Task: estimate the PBEsol result for orthorhombic BeSeTe4Zn4 (Imm2) (+1.5% (001) biaxial strain) (remark: without LO-TO splitting).
Answer: highest Γ-point phonon frequency 443 cm⁻¹

Q: What does SG4 give for rhombohedral CuYZn4 (R3m)?
A: The formation energy per atom is -0.17 eV/atom.

Q: What does r2SCAN give for tetragonal Mg5S4Te (I-4m2)?
A: The total (electronic + ionic) dielectric constant is 6.7.

Task: estimate the SevenNet-0 (machine-learned potential) result for tetragonal Ga2O6Sr3 (I4/mmm).
Answer: volume per atom 14.1 A^3/atom

Task: estimate the PBEsol result for HfRhPdCu (Pmmm).
Answer: density of states within about 0.2 eV of the Fermi energy 0.217 states/eV per atom, average vF 3.467 10⁵ m/s, polycrystalline shear modulus in the Voigt-Reuss-Hill approximation 93.16 GPa, aggregate Young's modulus Y (VRH) 242.2 GPa, ħω_p (directional average) 2.686 eV and directionally averaged resistivity–mean free path product 41.22 10⁻¹⁶ Ω m²

Q: What does HSE06 give for tetragonal LaNSi2Ti2 (I4/mmm)?
A: The volume per atom is 17.4 A^3/atom.

Q: What does PBEsol give for tetragonal SbSn7 (I-42m) (remark: without LO-TO splitting)?
A: The highest Γ-point phonon frequency is 137 cm⁻¹.

Task: estimate the PBEsol result for tetragonal As2HfRh2Zr (P-4m2) (remark: without LO-TO splitting).
Answer: highest Γ-point phonon frequency 237 cm⁻¹

Task: estimate the MACE-MPA-0 (machine-learned potential) result for trigonal Pb4S3Se3Zn2 (P3m1).
Answer: formation energy per atom -0.47 eV/atom

Q: What does r2SCAN give for tetragonal Cl4KO2RbRu (I-4m2) (remark: without LO-TO splitting)?
A: The highest Γ-point phonon frequency is 911 cm⁻¹.

Task: estimate the LDA result for hexagonal SSc2Se (P63/mmc).
Answer: volume per atom 17.7 A^3/atom

Task: estimate the LDA result for cubic CoNbPb (F-43m) (remark: doubtful).
Answer: total (electronic + ionic) dielectric constant 37.6

Task: estimate the PBEsol result for orthorhombic Be3HgS2Se2 (Pmm2).
Answer: bulk modulus 78 GPa

Q: What does LDA give for orthorhombic Ga5N3O3 (Pmm2)?
A: The volume per atom is 12.0 A^3/atom.

Q: What does BEEF-vdW give for tetragonal CuInLa4 (P4/mmm)?
A: The formation energy per atom is -0.19 eV/atom.

Q: What does r2SCAN+rVV10 give for monoclinic Cl6HgPdTl2 (C2/m) (shear strain of +4.5% between the [001] and [010] directions)?
A: The calculated Eg is 1.61 eV.

Q: What does PBEsol+DMFT give for tetragonal AuFe2Ni3 (P4/mmm) (in the Fe2Ni3Cu lattice)?
A: The maximum PM-phase persistent d-shell moment is 1.940 μB and the largest instantaneous d-shell magnetic moment is 2.417 μB.

Task: estimate the HSE06 result for tetragonal La2N2Ni (I4/mmm).
Answer: formation energy per atom -1.17 eV/atom

Task: estimate the PET-OMat-S+D3(BJ) (machine-learned potential) result for K2TlVSe4 (I-42m) (+2% uniaxial strain along [001], other dimensions held) (remark: without LO-TO splitting).
Answer: highest Γ-point phonon frequency 367 cm⁻¹

Task: estimate the PBEsol result for tetragonal strontium orthogermanate (I4/mmm).
Answer: frequency of the lowest Γ-point optical mode (negative values denote imaginary frequencies) 127.1 cm⁻¹, κl,avg (300 K) 8.070 W/(m·K), 300 K lattice thermal conductivity (LTC) transverse to the c axis 8.522 W/(m·K), c-axis phonon thermal conductivity κph at T = 300 K 7.166 W/(m·K) and average lattice thermal conductivity of the isotopically pure crystal at 300 K 8.110 W/(m·K)

Q: What does HSE12s give for L12 MnNi3 (+1.6% (001) biaxial strain)?
A: The net spin moment is 1.77 μB/atom.
Measurements on unstrained MnNi3 (Cu3Au type (L1_2), Pm-3m) find a saturation moment per atom of 1.02 μB.

Task: estimate the PBEsol result for orthorhombic N3Ta2Ti (Amm2).
Answer: intrinsic resistivity at 300 K 29.2 micro-ohm cm

Q: What does B1WC give for rhombohedral AsAt3 (R-3) (at p = 1.5 GPa)?
A: The calculated lowest direct bandgap is 2.255 eV.

Q: What does PET-OMat-S (machine-learned potential) give for BaAs2 (P21/m)?
A: The frequency of the lowest Γ-point optical mode (negative values denote imaginary frequencies) is 46.26 cm⁻¹.

Q: What does PBEsol give for monoclinic AgAl2IS3 (Cm)?
A: The polycrystalline shear modulus in the Voigt-Reuss-Hill approximation is 18.39 GPa, the aggregate Young's modulus Y (VRH) is 47.99 GPa, the VRH Poisson's ratio is 0.305, the longitudinal acoustic velocity (polycrystalline average) is 4.129 km/s and the speed of sound (shear waves, polycrystal) is 2.187 km/s.

Q: What does PBEsol give for CaZn2GaSi (I4mm) (on the lattice of SrZn2GaSi) (remark: without LO-TO splitting)?
A: The highest Γ-point phonon frequency is 332 cm⁻¹.

Q: What does optB88-vdW give for monoclinic GeLi2PbS2SeTe (Cm)?
A: The volume per atom is 24.7 A^3/atom.

Task: estimate the PBEsol result for Ga3BP4 (P-4m2) (remark: without LO-TO splitting).
Answer: highest Γ-point phonon frequency 635 cm⁻¹

Q: What does PET-OMat-S (machine-learned potential) give for orthorhombic Cu2HfRb2S4 (C222) (remark: without LO-TO splitting)?
A: The highest Γ-point phonon frequency is 381 cm⁻¹.

Q: What does TM give for orthorhombic Ga3HfIr3Mg3Ti2 (Imm2) (remark: doubtful)?
A: The hole effective mass (harmonic mean over directions) is 0.664 m_0.

Task: estimate the r2SCAN result for tetragonal Ga5RuSc (P4/mmm).
Answer: frequency of the lowest Γ-point optical mode (negative values denote imaginary frequencies) 90.97 cm⁻¹

Task: estimate the PBEsol result for Th2NBiO (P3m1) (remark: without LO-TO splitting).
Answer: highest Γ-point phonon frequency 475 cm⁻¹